Calculated properties

PET-MAD-S 1.6 (machine-learned potential) predicts that orthorhombic AlNb<sub>5</sub> (space group Cmmm) has a lowest zone-center optical phonon frequency (negative if imaginary) of 96.12 cm-1.